Relaxed structures from a DFT study of Co (P63/mmc); in tension along [10-10]

They can include metastable forms, forms that only their symmetry keeps from distorting, and reference structures, such as a clean host or a free molecule. Many lattices were held, and may come from another functional.

The crystal (Co, net moment 3.1 μB), relaxed in PBEsol with its tensile strain held at 1% and its other strains free:
{"group": "Cmcm", "cell": {"a": 2.448, "b": 4.299, "c": 3.962}, "sites": [["Co", "4c", 0, 0.1652, 0.25]]}

The crystal (Co, net moment 3.2 μB), relaxed in PBEsol with its tensile strain held at 2.5% and its other strains free:
{"group": "Cmcm", "cell": {"a": 2.436, "b": 4.363, "c": 3.952}, "sites": [["Co", "4c", 0, 0.1631, 0.25]]}

The crystal (Co, net moment 3.2 μB), relaxed in PBEsol with its tensile strain held at 5% and its other strains free:
{"group": "Cmcm", "cell": {"a": 2.418, "b": 4.469, "c": 3.932}, "sites": [["Co", "4c", 0, 0.1601, 0.25]]}

The crystal (Co, net moment 3.2 μB), relaxed in PBEsol with its tensile strain held at 7.5% and its other strains free:
{"group": "Cmcm", "cell": {"a": 2.404, "b": 4.575, "c": 3.909}, "sites": [["Co", "4c", 0, 0.3419, 0.75]]}

The crystal (Co, net moment 3.2 μB), relaxed in PBEsol with its tensile strain held at 10% and its other strains free:
{"group": "Cmcm", "cell": {"a": 2.395, "b": 4.682, "c": 3.884}, "sites": [["Co", "4c", 0, 0.1564, 0.25]]}

The crystal (Co, net moment 3.3 μB), relaxed in PBEsol with its tensile strain held at 12.5% and its other strains free:
{"group": "Cmcm", "cell": {"a": 2.385, "b": 4.788, "c": 3.859}, "sites": [["Co", "4c", 0, 0.3449, 0.75]]}

The crystal (Co, net moment 3.3 μB), relaxed in PBEsol with its tensile strain held at 15% and its other strains free:
{"group": "Cmcm", "cell": {"a": 2.38, "b": 4.895, "c": 3.828}, "sites": [["Co", "4c", 0, 0.1545, 0.25]]}

The crystal (Co, net moment 3.3 μB), relaxed in PBEsol with its tensile strain held at 17.5% and its other strains free:
{"group": "Cmcm", "cell": {"a": 2.377, "b": 5.001, "c": 3.791}, "sites": [["Co", "4c", 0, 0.1542, 0.25]]}

The crystal (Co, net moment 3.4 μB), relaxed in PBEsol with its tensile strain held at 20% and its other strains free:
{"group": "Cmcm", "cell": {"a": 2.378, "b": 5.107, "c": 3.754}, "sites": [["Co", "4c", 0, 0.1539, 0.25]]}

The crystal (Co, net moment 3.4 μB), relaxed in PBEsol with its tensile strain held at 27.5% and its other strains free:
{"group": "Cmcm", "cell": {"a": 2.375, "b": 5.427, "c": 3.636}, "sites": [["Co", "4c", 0, 0.3474, 0.75]]}

The crystal (Co, net moment 3.4 μB), relaxed in PBEsol with its tensile strain held at 30% and its other strains free:
{"group": "Cmcm", "cell": {"a": 2.378, "b": 5.533, "c": 3.588}, "sites": [["Co", "4c", 0, 0.1522, 0.25]]}

The crystal (Co, net moment 3.4 μB), relaxed in PBEsol with its tensile strain held at 25% and its other strains free:
{"group": "Cmcm", "cell": {"a": 2.375, "b": 5.32, "c": 3.677}, "sites": [["Co", "4c", 0, 0.1528, 0.25]]}

The crystal (Co, net moment 3.4 μB), relaxed in PBEsol with its tensile strain held at 22.5% and its other strains free:
{"group": "Cmcm", "cell": {"a": 2.375, "b": 5.214, "c": 3.717}, "sites": [["Co", "4c", 0, 0.1532, 0.25]]}

The crystal (Co, net moment 3.5 μB), relaxed in r2SCAN with its tensile strain held at 1% and its other strains free:
{"group": "Cmcm", "cell": {"a": 2.456, "b": 4.32, "c": 4.009}, "sites": [["Co", "4c", 0, 0.1633, 0.25]]}

The crystal (Co, net moment 3.5 μB), relaxed in r2SCAN with its tensile strain held at 2.5% and its other strains free:
{"group": "Cmcm", "cell": {"a": 2.441, "b": 4.384, "c": 3.998}, "sites": [["Co", "4c", 0, 0.1604, 0.25]]}

The crystal (Co, net moment 3.5 μB), relaxed in r2SCAN with its tensile strain held at 5% and its other strains free:
{"group": "Cmcm", "cell": {"a": 2.422, "b": 4.491, "c": 3.977}, "sites": [["Co", "4c", 0, 0.1574, 0.75]]}

The crystal (Co, net moment 3.6 μB), relaxed in r2SCAN with its tensile strain held at 7.5% and its other strains free:
{"group": "Cmcm", "cell": {"a": 2.406, "b": 4.598, "c": 3.955}, "sites": [["Co", "4c", 0, 0.156, 0.25]]}

The crystal (Co, net moment 3.6 μB), relaxed in r2SCAN with its tensile strain held at 10% and its other strains free:
{"group": "Cmcm", "cell": {"a": 2.395, "b": 4.705, "c": 3.928}, "sites": [["Co", "4c", 0, 0.1552, 0.25]]}

The crystal (Co, net moment 3.6 μB), relaxed in r2SCAN with its tensile strain held at 12.5% and its other strains free:
{"group": "Cmcm", "cell": {"a": 2.396, "b": 4.812, "c": 3.886}, "sites": [["Co", "4c", 0, 0.1547, 0.25]]}

The crystal (Co, net moment 3.7 μB), relaxed in r2SCAN with its tensile strain held at 15% and its other strains free:
{"group": "Cmcm", "cell": {"a": 2.398, "b": 4.919, "c": 3.843}, "sites": [["Co", "4c", 0, 0.1533, 0.25]]}

The crystal (Co, net moment 3.7 μB), relaxed in r2SCAN with its tensile strain held at 17.5% and its other strains free:
{"group": "Cmcm", "cell": {"a": 2.399, "b": 5.025, "c": 3.809}, "sites": [["Co", "4c", 0, 0.1527, 0.25]]}

The crystal (Co, net moment 3.7 μB), relaxed in r2SCAN with its tensile strain held at 20% and its other strains free:
{"group": "Cmcm", "cell": {"a": 2.401, "b": 5.132, "c": 3.773}, "sites": [["Co", "4c", 0, 0.1521, 0.25]]}

The crystal (Co, net moment 3.7 μB), relaxed in r2SCAN with its tensile strain held at 13.75% and its other strains free:
{"group": "Cmcm", "cell": {"a": 2.398, "b": 4.865, "c": 3.862}, "sites": [["Co", "4c", 0, 0.154, 0.25]]}

The crystal (Co, net moment 3.6 μB), relaxed in r2SCAN with its tensile strain held at 13.13% and its other strains free:
{"group": "Cmcm", "cell": {"a": 2.397, "b": 4.839, "c": 3.872}, "sites": [["Co", "4c", 0, 0.1542, 0.25]]}

The crystal (Co, net moment 3.7 μB), relaxed in r2SCAN with its tensile strain held at 14.37% and its other strains free:
{"group": "Cmcm", "cell": {"a": 2.398, "b": 4.892, "c": 3.852}, "sites": [["Co", "4c", 0, 0.1537, 0.25]]}

The crystal (Co, net moment 3.7 μB), relaxed in r2SCAN with its tensile strain held at 16.25% and its other strains free:
{"group": "Cmcm", "cell": {"a": 2.399, "b": 4.972, "c": 3.825}, "sites": [["Co", "4c", 0, 0.153, 0.25]]}

The crystal (Co, net moment 3.7 μB), relaxed in r2SCAN with its tensile strain held at 15.62% and its other strains free:
{"group": "Cmcm", "cell": {"a": 2.399, "b": 4.945, "c": 3.833}, "sites": [["Co", "4c", 0, 0.1532, 0.25]]}

The crystal (Co, net moment 3.7 μB), relaxed in r2SCAN with its tensile strain held at 16.88% and its other strains free:
{"group": "Cmcm", "cell": {"a": 2.399, "b": 4.999, "c": 3.816}, "sites": [["Co", "4c", 0, 0.1528, 0.75]]}

The crystal (Co, net moment 3.8 μB), relaxed in r2SCAN with its tensile strain held at 25% and its other strains free:
{"group": "Cmcm", "cell": {"a": 2.407, "b": 5.346, "c": 3.692}, "sites": [["Co", "4c", 0, 0.1501, 0.25]]}

The crystal (Co, net moment 3.8 μB), relaxed in r2SCAN with its tensile strain held at 27.5% and its other strains free:
{"group": "Cmcm", "cell": {"a": 2.412, "b": 5.453, "c": 3.642}, "sites": [["Co", "4c", 0, 0.1488, 0.25]]}

The crystal (Co, net moment 3.8 μB), relaxed in r2SCAN with its tensile strain held at 22.5% and its other strains free:
{"group": "Cmcm", "cell": {"a": 2.402, "b": 5.239, "c": 3.735}, "sites": [["Co", "4c", 0, 0.151, 0.25]]}

The crystal (Co, net moment 3.3 μB), relaxed in RPBE with its tensile strain held at 1% and its other strains free:
{"group": "Cmcm", "cell": {"a": 2.506, "b": 4.402, "c": 4.065}, "sites": [["Co", "4c", 0, 0.1649, 0.75]]}

The crystal (Co, net moment 3.3 μB), relaxed in RPBE with its tensile strain held at 2.5% and its other strains free:
{"group": "Cmcm", "cell": {"a": 2.493, "b": 4.467, "c": 4.053}, "sites": [["Co", "4c", 0, 0.1627, 0.25]]}

The crystal (Co, net moment 3.3 μB), relaxed in RPBE with its tensile strain held at 5% and its other strains free:
{"group": "Cmcm", "cell": {"a": 2.475, "b": 4.576, "c": 4.033}, "sites": [["Co", "4c", 0, 0.1597, 0.25]]}

The crystal (Co, net moment 3.3 μB), relaxed in RPBE with its tensile strain held at 7.5% and its other strains free:
{"group": "Cmcm", "cell": {"a": 2.462, "b": 4.685, "c": 4.012}, "sites": [["Co", "4c", 0, 0.1574, 0.25]]}

The crystal (Co, net moment 3.4 μB), relaxed in RPBE with its tensile strain held at 10% and its other strains free:
{"group": "Cmcm", "cell": {"a": 2.45, "b": 4.794, "c": 3.987}, "sites": [["Co", "4c", 0, 0.1559, 0.25]]}

The crystal (Co, net moment 3.4 μB), relaxed in RPBE with its tensile strain held at 12.5% and its other strains free:
{"group": "Cmcm", "cell": {"a": 2.443, "b": 4.903, "c": 3.958}, "sites": [["Co", "4c", 0, 0.1555, 0.25]]}

The crystal (Co, net moment 3.4 μB), relaxed in RPBE with its tensile strain held at 15% and its other strains free:
{"group": "Cmcm", "cell": {"a": 2.44, "b": 5.012, "c": 3.925}, "sites": [["Co", "4c", 0, 0.1549, 0.25]]}

The crystal (Co, net moment 3.5 μB), relaxed in RPBE with its tensile strain held at 17.5% and its other strains free:
{"group": "Cmcm", "cell": {"a": 2.439, "b": 5.121, "c": 3.885}, "sites": [["Co", "4c", 0, 0.1546, 0.25]]}

The crystal (Co, net moment 3.5 μB), relaxed in RPBE with its tensile strain held at 20% and its other strains free:
{"group": "Cmcm", "cell": {"a": 2.437, "b": 5.23, "c": 3.85}, "sites": [["Co", "4c", 0, 0.1538, 0.25]]}

The crystal (Co, net moment 3.5 μB), relaxed in RPBE with its tensile strain held at 22.5% and its other strains free:
{"group": "Cmcm", "cell": {"a": 2.436, "b": 5.339, "c": 3.811}, "sites": [["Co", "4c", 0, 0.1533, 0.25]]}

The crystal (Co, net moment 3.6 μB), relaxed in RPBE with its tensile strain held at 27.5% and its other strains free:
{"group": "Cmcm", "cell": {"a": 2.44, "b": 5.557, "c": 3.73}, "sites": [["Co", "4c", 0, 0.1527, 0.25]]}

The crystal (Co, net moment 3.5 μB), relaxed in RPBE with its tensile strain held at 25% and its other strains free:
{"group": "Cmcm", "cell": {"a": 2.438, "b": 5.448, "c": 3.773}, "sites": [["Co", "4c", 0, 0.1532, 0.25]]}
